DFT results

When Au substituting for Te (site 2 of 5) in Ga7Te10 (space group R32) (1 in every 20 substituted) is calculated with BEEF-vdW (remark: doubtful: it includes the strain energy of another functional's geometry), the substitutional energy is 1.0 eV.
We ran r2SCAN+rVV10 on orthorhombic NiCo(001) (space group #62) (9.9 Å thick layer) and found that its largest local magnetic moment (spin contribution) is 2.159 μ_B.